r2SCAN with semicore states run on non-crystalline InGaZnO4 formed by cooling at 3 kelvin per picosecond, O atom (bonded to 2 In and 1 Ga at 1.93 to 2.21 Å), quenched structure 2, no defects (remark: such values missed their lab check; a learned potential made the glass) finished: ¹⁷O QCC (C_Q) = 4.73 MHz